rhombohedral VCu$_{3}$S$_{3}$Se (R3m), +1.5% uniaxial strain along [11-20]; DFT-PBEsol; energy relative to the unstrained cell: 0.821 meV/atom; uniaxial stress, positive in tension: 0.914 GPa
B19 AuTi (Pmma), +0.5% biaxial strain in the (001) plane; EAM (force field); energy relative to the unstrained cell: 0.394 meV/atom; mean in-plane stress, positive in tension: 0.677 GPa
orthorhombic Zn$_{3}$TeS$_{2}$ (I2$_{1}$2$_{1}$2$_{1}$), +1% biaxial strain in the (001) plane; DFT-PBEsol; energy relative to the unstrained cell: 1.365 meV/atom; mean in-plane stress, positive in tension: 1.097 GPa
tetragonal AlBAs$_{2}$ (P$\bar{4}$m2), +1.5% biaxial strain in the (001) plane, other dimensions held; DFT (r2SCAN); energy relative to the unstrained cell: 5.503 meV/atom; mean in-plane stress, positive in tension: 3.150 GPa
tetragonal ordered Mg$_{0.5}$Hg$_{0.5}$Se (P$\bar{4}$m2), +2.4% biaxial strain in the (001) plane; r²SCAN+SOC; energy relative to the unstrained cell: 4.056 meV/atom; mean in-plane stress, positive in tension: 0.969 GPa
monoclinic ordered Cd$_{0.5}$Hg$_{0.5}$Se$_{0.5}$Te$_{0.5}$ (Pm), -0.8% uniaxial strain along [001]; DFT (r2SCAN); energy relative to the unstrained cell: 0.263 meV/atom; uniaxial stress, positive in tension: -0.326 GPa
PNO (I212121), +1.6% uniaxial strain along [100], other dimensions held; PET-OMat-S (machine-learned potential); energy relative to the unstrained cell: 1.252 meV/atom; uniaxial stress, positive in tension: 1.930 GPa
ZnTe (F-43m), +2.4% uniaxial strain along [110]; DFT (r2SCAN); energy relative to the unstrained cell: 3.186 meV/atom; uniaxial stress, positive in tension: 1.527 GPa
orthorhombic ordered Mg$_{0.8}$Zn$_{0.2}$S$_{0.4}$Se$_{0.6}$ (Imm2), +0.75% biaxial strain in the (001) plane; DFT-PBEsol; energy relative to the unstrained cell: 0.403 meV/atom; mean in-plane stress, positive in tension: 0.357 GPa
rhombohedral In$_{7}$N$_{2}$P$_{4}$As (R3m), -0.75% uniaxial strain along [11-20]; DFT-PBEsol; energy relative to the unstrained cell: 0.343 meV/atom; uniaxial stress, positive in tension: -0.649 GPa
tetragonal Sc$_{3}$Cu$_{3}$SiSe$_{8}$ (P$\bar{4}$), -3.6% biaxial strain in the (001) plane, other dimensions held; DFT (r2SCAN); energy relative to the unstrained cell: 21.79 meV/atom; mean in-plane stress, positive in tension: -4.241 GPa
VBiO5 (C2/c), -0.75% biaxial strain in the (001) plane; DFT-PBEsol; energy relative to the unstrained cell: 0.432 meV/atom; mean in-plane stress, positive in tension: -0.575 GPa